Simulation summary

Calculations on the (111) facet of cubic AuIrSr2 (Fm-3m, no. 225) with GGA-PBE yield a work function φ of 3.13 eV.